Calculated properties

crystal & space group & functional & remark & energy relative to the composition-weighted average of BaSi$_2$ and CaSi$_2$ in their P4332 forms [meV atom⁻¹] \\
\hline
BaCaSi$_4$ & #20 & SCAN & doubtful: it includes the strain energy of another functional's geometry & 12.17 \\